{"compound": "Ba4Rh2Ag", "space_group": "I-42d", "method": "DFT-r2SCAN", "lattice parameter a [angstrom]": 9.844, "cell parameter along the c axis [angstrom]": 9.500}
{"compound": "LaNiSiN", "space_group": "P4/nmm", "system": "C_N, substituted fraction x = 1/8", "method": "DFT-r2SCAN", "lattice parameter a [angstrom]": 3.835, "cell parameter along the c axis [angstrom]": 8.359, "mean nearest-neighbor distance dNN of the dopant site [angstrom]": 1.825, "atomic volume change ΔΩ/Ω0 [%]": 0.778}
{"compound": "Mg2La3Al7", "space_group": "R-3m", "method": "DFT-r2SCAN", "lattice parameter a [angstrom]": 5.774, "cell parameter along the c axis [angstrom]": 27.48}
{"compound": "SrAg2S2", "space_group": "I4/mmm", "method": "DFT-HSE06", "lattice parameter a [angstrom]": 3.978, "cell parameter along the c axis [angstrom]": 13.59, "theoretical density [g/cc]": 5.672, "nearest-neighbor distance averaged over all atoms [angstrom]": 2.795, "mean separation ⟨d⟩ between sulfur and its 4 closest neighbors [angstrom]": 2.686}
{"compound": "Ga4Te3S", "space_group": "P-3m1", "method": "r²SCAN+D3(BJ)", "lattice parameter a [angstrom]": 3.961, "cell parameter along the c axis [angstrom]": 33.14}
{"compound": "IrCuIn4", "space_group": "Fmmm", "method": "DFT-PBEsol", "lattice parameter a [angstrom]": 9.271, "b lattice parameter [angstrom]": 9.281, "cell parameter along the c axis [angstrom]": 10.96}
{"compound": "TaMo3S6Se2", "space_group": "P-6m2", "method": "r²SCAN+D3(BJ)", "lattice parameter a [angstrom]": 3.239, "cell parameter along the c axis [angstrom]": 24.94}
{"compound": "niobium tetratelluride (NbTe4)", "space_group": "C2/c", "method": "DFT-PBEsol", "lattice parameter a [angstrom]": 9.177, "b lattice parameter [angstrom]": 9.200, "cell parameter along the c axis [angstrom]": 6.784}
{"compound": "CaLaN4", "space_group": "C2", "method": "DFT-r2SCAN", "lattice parameter a [angstrom]": 6.513, "b lattice parameter [angstrom]": 4.039, "cell parameter along the c axis [angstrom]": 6.527}
{"compound": "Ca2Ag", "space_group": "I4/mmm", "method": "DFT-r2SCAN", "lattice parameter a [angstrom]": 3.721, "cell parameter along the c axis [angstrom]": 13.34, "theoretical density [g/cc]": 3.381, "nearest-neighbor distance averaged over all atoms [angstrom]": 3.189, "minimum interatomic distance [angstrom]": 3.189}
{"compound": "FeCoNi4", "space_group": "P3m1", "method": "DFT-r2SCAN", "lattice parameter a [angstrom]": 2.473, "cell parameter along the c axis [angstrom]": 12.22}
{"compound": "Rh5Ge2Si", "space_group": "Pbam", "method": "DFT-r2SCAN", "lattice parameter a [angstrom]": 5.447, "b lattice parameter [angstrom]": 10.33, "cell parameter along the c axis [angstrom]": 3.925, "theoretical density [g/cc]": 10.35, "nearest-neighbor distance averaged over all atoms [angstrom]": 2.408, "minimum interatomic distance [angstrom]": 2.346}
{"compound": "MgCd2S3", "space_group": "Immm", "system": "Se_S (site 2 of 2), substituted fraction x = 1/15", "method": "DFT-r2SCAN", "lattice parameter a [angstrom]": 3.814, "b lattice parameter [angstrom]": 5.400, "cell parameter along the c axis [angstrom]": 11.46, "average bond length at the dopant site (6 nearest neighbors) [angstrom]": 2.768, "atomic volume change ΔΩ/Ω0 [%]": 0.934}
{"compound": "ilmenite cadmium metastannate", "space_group": "R-3", "system": "vanadium substituting for Sn, substituted fraction x = 1/8", "method": "DFT-r2SCAN", "lattice parameter a [angstrom]": 5.445, "cell parameter along the c axis [angstrom]": 14.99, "average bond length at the dopant site (6 nearest neighbors) [angstrom]": 1.964, "atomic volume change ΔΩ/Ω0 [%]": -1.336}
{"compound": "SnBiSe", "space_group": "P3m1", "method": "r²SCAN+rVV10", "lattice parameter a [angstrom]": 4.313, "cell parameter along the c axis [angstrom]": 11.23}
{"compound": "HfZr2Pd", "space_group": "P4/mmm", "method": "DFT-r2SCAN", "lattice parameter a [angstrom]": 3.277, "cell parameter along the c axis [angstrom]": 7.620}
{"compound": "A15 Nb3Ir", "system": "Si_Ir, 25% Si substitution", "method": "DFT-r2SCAN", "lattice parameter a [angstrom]": 5.132, "average bond length at the dopant site (12 nearest neighbors) [angstrom]": 2.843, "atomic volume change ΔΩ/Ω0 [%]": -0.849}
{"compound": "HfSnS2Se2", "space_group": "C2/m", "method": "r²SCAN+D3(BJ)", "lattice parameter a [angstrom]": 25.14, "b lattice parameter [angstrom]": 3.720, "cell parameter along the c axis [angstrom]": 6.431}
{"compound": "Cu3NbS2Te2", "space_group": "Cmm2", "method": "DFT-r2SCAN", "lattice parameter a [angstrom]": 7.961, "b lattice parameter [angstrom]": 8.290, "cell parameter along the c axis [angstrom]": 5.693}
{"compound": "A15 Nb3Te", "system": "B_Te, substituted fraction x = 1/8", "method": "DFT-r2SCAN", "lattice parameter a [angstrom]": 5.233, "average bond length at the dopant site (12 nearest neighbors) [angstrom]": 2.829, "atomic volume change ΔΩ/Ω0 [%]": -1.971}
{"compound": "In3AlAsSb3", "space_group": "P3m1", "system": "Sn substituting for Al, 1 in 4", "method": "DFT-r2SCAN", "lattice parameter a [angstrom]": 4.513, "cell parameter along the c axis [angstrom]": 14.75, "average bond length at the dopant site (4 nearest neighbors) [angstrom]": 2.859, "atomic volume change ΔΩ/Ω0 [%]": 1.659}
{"compound": "FeB4O7", "space_group": "Cmcm", "system": "Al_B (site 2 of 2), substituted fraction x = 1/16", "method": "DFT-r2SCAN", "lattice parameter a [angstrom]": 11.01, "b lattice parameter [angstrom]": 6.573, "cell parameter along the c axis [angstrom]": 5.216, "average bond length at the dopant site (4 nearest neighbors) [angstrom]": 1.710, "atomic volume change ΔΩ/Ω0 [%]": 2.522}
{"compound": "Ni3Cu3Al2", "space_group": "P3m1", "system": "Sn_Al (next to 6 Al and 6 Cu), 25% Sn substitution", "method": "DFT-r2SCAN", "lattice parameter a [angstrom]": 2.688, "cell parameter along the c axis [angstrom]": 16.17, "average bond length at the dopant site (12 nearest neighbors) [angstrom]": 2.798, "atomic volume change ΔΩ/Ω0 [%]": 6.409}
{"compound": "Bi4Si3O12", "space_group": "I-43d", "system": "Co substituting for Bi, 1 in 8", "method": "DFT-r2SCAN", "lattice parameter a [angstrom]": 10.30, "average bond length at the dopant site (3 nearest neighbors) [angstrom]": 1.805, "atomic volume change ΔΩ/Ω0 [%]": -0.246}